Simulation summary

DFT (LDA) run on NiAs-type CrSb (space group P63/mmc), at 10 GPa (remark: doubtful) finished: mean Fermi speed = 2.976 10⁵ m/s